r2SCAN+rVV10 run on uncovered (111) face of copper, surface Cu atom (bonded to 9 Cu, and to Sb of the adsorbate; level with the adsorbate-free surface's top heavy atom; one of 3 alike) beside reacted SbBr3 (split into Sb (on Cu) and 3 × Br (on Cu)), θ = 1.14 nm⁻² (remark: other products may be lower) finished: min. Cu-Cu bond distance = 2.44 Å, max. Cu-Cu bond distance = 2.63 Å, interatomic distance of the Cu-Sb bond (substrate to adsorbate) = 2.49 Å